First-principles data

formula  symmetry  system  functional  remark  work function [eV]  lab value
WMoN2  P-6m2  (11-20) surface, 8.5 Å film  PBE  -  4.38  -
monoclinic ordered Ta0.5Nb0.5As0.5P0.5 (010)  Pc, no. 7  9.6 Å film  PBE  doubtful  4.19  -
monoclinic HfTi2NbN4 (010)  C2/m, no. 12  7.6 Å film  PBEsol  -  3.30  -
Zr2InC MAX phase (11-20)  -  6.7 Å film  PBEsol  -  3.26  -
galena (lead monosulfide)  Fm-3m, no. 225  (110) surface plane, 10.6 Å film  PBE  -  4.30  PbS (Fm-3m): work function 4.8 eV
C54 titanium digermanide (010)  -  10.7 Å film  PBEsol  -  4.62  -
trinickel disulphide  -  (10-11) slab, about 8 Å thick, with Cr for the outermost Ni  PBE  -  3.87  -
orthorhombic TaWMo (010)  Amm2, no. 38  9.0 Å film  WC  -  4.33  -
delta-AuSn (10-10)  -  15.3 Å film  PBE  -  4.15  -
cubic molybdenum (001)  Im-3m, no. 229  9.4 Å film  WC  -  3.93  work function 4.53 eV (bcc, single crystal, (001) face)
PdSn  -  (100) slab, about 9 Å thick, with Bi for the outermost Sn  PBE  -  4.12  -
rhombohedral Ti4C3N (11-20)  R-3m, no. 166  6.0 Å film  r2SCAN  -  3.48  -
tetragonal HfZr2N3 (110)  I4/mmm, no. 139  6.8 Å film  r2SCAN  -  2.00  -
MnP-type PdGe  Pnma  (010) surface, 7.1 Å film  PBE  -  4.48  -
orthorhombic CaAg (001)  Cmcm, no. 63  13.7 Å film  r2SCAN  -  3.02  -
orthorhombic HfZr5Au2Ag (100)  Fmm2, no. 42  9.2 Å film  r2SCAN  -  3.75  -
hafnium(IV) carbide  -  (001) slab, about 9 Å thick, with Zr for the outermost Hf  PBE  -  3.77  -
rhombohedral BiSbSTe2  R3m, no. 160  isolated sheet, 3 layers  PBE+D3(BJ)  doubtful  4.01  -
rhombohedral yttrium monochloride  R-3m, no. 166  isolated sheet, 1 layer  r2SCAN+rVV10  -  4.83  -
face-centered cubic cobalt metal (111)  -  6.1 Å film  WC  -  5.13  Co (fcc, Fm-3m): work function 5 eV
rock-salt stannous telluride (110)  -  6.8 Å film  PBE  -  4.41  SnTe (Fm-3m): work function 5.1 eV (8e+20 carriers per cm³, p-type, from Al-Al2O3-SnTe junction, tunnelling)
vanadium(IV) oxide  -  (100) slab, about 9 Å thick  AM05  -  5.61  -
rhombohedral TiNbC2 (10-10)  R-3m, no. 166  5.4 Å film  PBE  -  3.98  -
rhombohedral nickel monogermanide (11-20)  R-3m, no. 166  5.6 Å film  PBEsol  -  4.58  -
orthorhombic CuIn4 (110)  Ccce, no. 68  5.5 Å film  r2SCAN+rVV10  -  4.26  -
rhombohedral In2NSb (11-20)  R3m, no. 160  7.8 Å film  RPBE  -  3.88  -
NiAs-type titanium monosulphide (10-10)  -  11.0 Å film  LDA  -  4.25  -
tetragonal ordered FeS0.5Se0.5  P4mm, no. 99  isolated sheet, 1 layer  PBE+D3(BJ)  doubtful  4.76  -
ordered Ga0.5Al0.5N  -  (110) slab, about 8 Å thick ({100} on the underlying cubic axes), with B for the outermost Al  r2SCAN  -  5.13  -
hexagonal tantalum(IV) carbide (11-20)  P63mc, no. 186  5.1 Å film  PBE  -  4.06  TaC (Fm-3m): work function 3.8 eV
NiAs-type palladium monotelluride (11-20)  -  10.5 Å film  PBE  -  4.66  -
rhombohedral ordered W0.25Mo0.75 (0001)  R-3m, no. 166  5.4 Å film  PBE  -  4.07  -